Computed values

Co23Zr6 (Fm-3m, no. 225)
functional: DFT (r2SCAN)
zirconium phonon band centre: 150 cm^-1
cobalt phonon band centre: 210 cm^-1

rhombohedral FHoO
functional: DFT (r2SCAN)
holmium phonon band centre: 145 cm^-1
oxygen phonon band centre: 447 cm^-1
fluorine phonon band centre: 292 cm^-1